Calculated properties

| crystal | space group | case | functional | remark | isotropic hyperfine parameter a(⁶⁹Ga) [MHz] | dipolar hyperfine coupling T(⁶⁹Ga) (A∥ = A_iso + 2T) [MHz] |
|---|---|---|---|---|---|---|
| wurtzite gallium nitride | #186 | B–Mn complex (B_{Ga}–Mn_{Ga}), charge +2, spin 1, about Cs symmetry, nucleus: Ga with 4 N at 1.92 to 2.00 Å, 3.16 Å from the atom with the most spin, mean of 2 alike | r2SCAN on HSE06 geometries | the isotropic part lacks core polarization; in a test radical the isotropic part was over 25% off the all-electron value | 34.0 | 2.45 |